Computed values

Calculations on C4H8Br2CdN8 [P2_1/c] with r2SCAN+rVV10 shifted to the HSE06 gap yield a refractive index at 589 nm (at 31° from a) of 1.64, a refractive index at 589 nm (along b) of 1.81 and a refractive index at 589 nm (at 20° from c) of 2.04.

With DFT-r2SCAN, we obtain for CaIn3Pt2 [Pn-3m] a formation energy of -0.70 eV/atom.